Calculated properties

1. Pu3ICl7 in P3m1: r2SCAN+rVV10 states at the Fermi level 0.72 per eV per atom
2. Sr3Zn9Al2 in Immm: r2SCAN states at the Fermi level 0.38 per eV per atom